Calculated properties

## rock-salt silicon carbide (Fm-3m, No. 225), uniaxially strained by +2.4% along [111]
revPBE results
theoretical band-gap energy: 0.0 eV
measured: unstrained SiC (2H, P63mc): band gap 3.33 eV (indirect, exciton gap)

## SnGe5Se6 (Pm, No. 6), (001) plane strained biaxially by +0.5%
r2SCAN meta-GGA results
theoretical band-gap energy: 0.2 eV

## CuC5N3H4S (P2_1, No. 4), (001) plane strained biaxially by +1%
PBE+D3(BJ) results
theoretical band-gap energy: 1.3 eV

## AgIn2Bi (P4/mmm)
revTPSS results
theoretical band-gap energy: 0.0 eV

## MgBeO2 (P3m1), +1% uniaxial strain along [1-100]
GW (G0W0@PBE) results
theoretical band-gap energy: 7.0 eV

## In2GaAlO6 (P-6m2), +2.25% uniaxial strain along [0001]
HSE06@PBE results
theoretical band-gap energy: 3.4 eV

## MnFe4 (I4/mmm, No. 139), (001) plane strained biaxially by +1%
GGA-PBE results
remark: doubtful
theoretical band-gap energy: 0.0 eV

## CoAg2Cu (P-6m2, No. 187), (0001) plane strained biaxially by +0.5%
r2SCAN meta-GGA results
theoretical band-gap energy: 0.0 eV

## α-MoCl3 (C2/m)
HSE06@PBE results
theoretical band-gap energy: 2.7 eV

## PbCuO2 (P4mm)
rev-vdW-DF2 results
theoretical band-gap energy: 0.0 eV

## scheelite-type calcium selenate, lattice fixed to that of CaMoO4
HSE06@PBE results
theoretical band-gap energy: 5.1 eV

## RhAl3 (Pm-3m), +2% uniaxial strain along [111]
GGA-PBEsol results
theoretical band-gap energy: 0.0 eV

## tantalum pentoxide (Ta2O5) (I4/mmm, No. 139)
PBE0@PBE results
theoretical band-gap energy: 4.1 eV
measured: Ta2O5 (phase not stated): band gap 4.0 eV (approximate)

## Hf3Ti5Si8 (Pmm2, No. 25)
r2SCAN+rVV10 results
theoretical band-gap energy: 0.0 eV

## YScInN3 (I4mm, No. 107)
GGA-PBE results
theoretical band-gap energy: 0.7 eV

## MgCd2Te3 (P3m1, No. 156), (0001) plane strained biaxially by +1%
HSE06@PBE results
theoretical band-gap energy: 1.8 eV